Calculated properties

compound & system & method & remark & log10 k$_{fwd}$ (k$_{fwd}$ in s⁻¹, adsorbed reactant) at 250 °C \\
\hline
amorphous HfO$_2$ surface with an OH density of 6.7 nm⁻² & reaction O-H* + HfI4 → O-HfI3* + HI at a full inhibitor layer of ethanol (bound by EtOH + OH* → C2H5O* + H2O; 5.9 per nm²), less one molecule per cell,, 1.19 nm² slab cell, gas phase at 10 Pa & transition-state theory on HSE06-D3(BJ)//r2SCAN+rVV10 & not checked against measurements; a lower path may exist; an unconfirmed saddle; one patch of a glass that a learned potential made; with estimated vibrations & 0.2 \\
amorphous Si$_3$N$_4$ with surface densities of 4.3 NH$_2$ and 4.3 NH per nm² & reaction Mo(CO)6 → MoC6O6(NH2)* (in which the surface's Si-N bond parts, with what it took from the surface in brackets) at a full inhibitor layer of butanal (bound by butanal → C4H8O*; 0.9 per nm²), 1.16 nm² slab cell, gas phase at 10 Pa & transition-state theory on rev-vdW-DF2//r2SCAN+rVV10 & not checked against measurements; from a constrained structure, not a true saddle; its edge-sharing tetrahedra may be unusually reactive; one patch of a glass that a learned potential made; the slab has a lower form; with estimated vibrations & -0.7 \\
SiO$_2$(101) (α-cristobalite, OCH$_3$ coverage 4.9 nm⁻²) & reaction BuSH → SBu* + H* (by S-H scission, opening one of the surface's Si-O bonds; BuSH = butanethiol), 1.63 nm² slab cell, gas phase at 10 Pa & transition-state theory on rev-vdW-DF2//r2SCAN+rVV10 & this method missed its lab check on sticking probabilities; with estimated vibrations & -7.4 \\
bare W(110) slab & reaction [C5H14NSi]* + AlEt3 → Et* + [C5H14NSi]AlEt2* (AlEt3 = triethylaluminium) at a full inhibitor layer of (dimethylamino)trimethylsilane (bound by SiMe3(NMe2) → SiC5H14N* + ½ H2; 2.0 per nm²), 1.48 nm² slab cell, gas phase at 10 Pa & transition-state theory on optB88-vdW//r2SCAN+rVV10 & not checked against measurements; with estimated vibrations & -7.3 \\
bare Cu(111) slab & reaction Hf(OiPr)4 → Hf(OiPr)3* + OiPr* (Hf(OiPr)4 = tetraisopropoxohafnium) at a full inhibitor layer of aniline (bound by aniline → C6H6N* + ½ H2; 5.4 per nm²), less one molecule per cell,, 1.48 nm² slab cell, gas phase at 10 Pa & transition-state theory on rev-vdW-DF2//r2SCAN+rVV10 & not checked against measurements; from a constrained structure, not a true saddle; with estimated vibrations & -21.8 \\
amorphous Al2O3 with 7.2 OH per nm² & reaction Si2H6 → SiH2(SiH3)* + H*, 1.11 nm² cell, gas at 10 Pa & transition-state theory on rev-vdW-DF2//r2SCAN+rVV10 & this method missed its lab check on sticking probabilities; a lower path may exist; includes a surface proton's move; one patch of a glass that a learned potential made; the saddle may be that of another motion; the slab has a lower form; with estimated vibrations & -1.1 \\
bare Mo(110) & reaction Mo(NtBu)2(NMe2)2 → Mo(NtBu)(NMe2)2* + NtBu* (Mo(NtBu)2(NMe2)2 = bis(tert-butylimido)bis(dimethylamido)molybdenum) at a full inhibitor layer of acetylacetone (enol) (bound by Hacac → C5H7O2* + ½ H2; 3.3 per nm²), 1.54 nm² cell, gas at 10 Pa & transition-state theory on optB88-vdW//r2SCAN+rVV10 & not checked against measurements; from a constrained structure, not a true saddle; its electronic state is in doubt; the inhibitors move aside, over an unknown barrier; with estimated vibrations & -52.6 \\
hydroxylated monoclinic ZrO2(-111), with 4.5 bridging OH per nm² & reaction Si(nPr)(OMe)3 → Si(nPr)(OMe)2* + OMe* (Si(nPr)(OMe)3 = trimethoxy(propyl)silane), 1.33 nm² cell, gas at 10 Pa & transition-state theory on rev-vdW-DF2//r2SCAN+rVV10 & this method missed its lab check on sticking probabilities; includes a rearrangement of the surface; with estimated vibrations & 6.5 \\
bare Ru(0001) slab & reaction Hf(NEtMe)4 → Hf(NEtMe)3* + NEtMe* (Hf(NEtMe)4 = tetrakis(ethylmethylamido)hafnium) at a full inhibitor layer of butanethiol (bound by BuSH → C4H9S* + ½ H2; 5.7 per nm²), less one molecule per cell,, 1.57 nm² slab cell, gas phase at 10 Pa & transition-state theory on rev-vdW-DF2//r2SCAN+rVV10 & not checked against measurements; from a constrained structure, not a true saddle; with estimated vibrations & -42.8 \\
disordered RuO$_2$ on Ru(0001) with an OH density of 3.8 nm⁻² (ruthenium native-oxide model) & reaction O-H* + Ru(tmm)(CO)3 → O-Ru(CO)3(tmm·H)* (Ru(tmm)(CO)3 = tricarbonyl(trimethylenemethane)ruthenium) at a full inhibitor layer of acetic acid (bound by AcOH + OH* → C2H3O2* + H2O; 3.8 per nm²), less one molecule per cell,, 1.57 nm² slab cell, gas phase at 10 Pa & transition-state theory on rev-vdW-DF2//r2SCAN+rVV10 & not checked against measurements; its electronic state is in doubt; one patch of a glass that a learned potential made; other bonds change too; the reference layer relaxed to a lower form; with estimated vibrations & 1.4 \\
clean TiN (100) facet & reaction Ru(EtCp)(dmpd) → Ru(EtCp)* + dmpd* (Ru(EtCp)(dmpd) = (2,4-dimethylpentadienyl)(ethylcyclopentadienyl)ruthenium) at a full inhibitor layer of butanal (bound by butanal → C4H7O* + ½ H2; 5.6 per nm²), 1.78 nm² slab cell, gas phase at 10 Pa & transition-state theory on rev-vdW-DF2//r2SCAN+rVV10 & not checked against measurements; a surface atom is drawn up, over an unknown barrier; from a constrained structure, not a true saddle; the inhibitors move aside, over an unknown barrier; with estimated vibrations & -62.6 \\
amorphous Si$_2$N$_2$O slab bearing NH$_2$ (1.7 nm⁻²), OH (3.4 nm⁻²) and NH (3.4 nm⁻²) & reaction N-H* + PH3 → N-PH2* + H2, 1.18 nm² slab cell, gas phase at 10 Pa & transition-state theory on ωB97M-V//r2SCAN+rVV10 & r2SCAN+rVV10 missed its lab check on sticking probabilities; its edge-sharing tetrahedra may be unusually reactive; one patch of a glass that a learned potential made; the slab has a lower form & -13.6 \\
bare Pt(111) slab & reaction Hf(NMe2)4 → Hf(NMe2)3* + NMe2* (Hf(NMe2)4 = tetrakis(dimethylamido)hafnium) at a full inhibitor layer of aniline (bound by aniline → aniline*; 1.8 per nm²), 1.67 nm² slab cell, gas phase at 10 Pa & transition-state theory on optB88-vdW//r2SCAN+rVV10 & not checked against measurements; an unconfirmed saddle; the inhibitors move aside, over an unknown barrier; with estimated vibrations & -5.4 \\
Si0.5Ge0.5(100)-(2×1), with one H on each dimer atom & reaction Ge2H6 → GeH3* + GeH3* (opening one of the surface's Si-Ge bonds), 1.22 nm² cell, gas at 10 Pa & transition-state theory on rev-vdW-DF2//r2SCAN+rVV10 & this method missed its lab check on sticking probabilities; a lower path may exist; one random arrangement of the alloy; with estimated vibrations & -8.9 \\
amorphous InGaZnO$_4$ surface with an OH density of 6.9 nm⁻² & reaction O-[C3H9Si]* + Ru(EtCp)2 → O-Ru(EtCp)* + [C3H9Si]EtCp (Ru(EtCp)2 = bis(ethylcyclopentadienyl)ruthenium) at a full inhibitor layer of (dimethylamino)trimethylsilane (bound by SiMe3(NMe2) + H* → SiC3H9* + C2H7N; 3.4 per nm²), less one molecule per cell,, 1.16 nm² slab cell, gas phase at 10 Pa & transition-state theory on HSE06-D3(BJ)//r2SCAN+rVV10 & not checked against measurements; from a constrained structure, not a true saddle; one patch of a glass that a learned potential made; the slab has a lower form; with estimated vibrations & -47.8 \\
amorphous TiO$_2$ surface with an OH density of 4.1 nm⁻² & reaction O-[C6H11]* + Ru(EtCp)2 → O-Ru(EtCp)* + [C6H11]EtCp (Ru(EtCp)2 = bis(ethylcyclopentadienyl)ruthenium) at a full inhibitor layer of 3-hexyne (bound by hexyne + H* → C6H11*; 2.7 per nm²), less one molecule per cell,, 1.46 nm² slab cell, gas phase at 10 Pa & transition-state theory on rev-vdW-DF2//r2SCAN+rVV10 & not checked against measurements; an unconfirmed saddle; one patch of a glass that a learned potential made; with estimated vibrations & -8.3 \\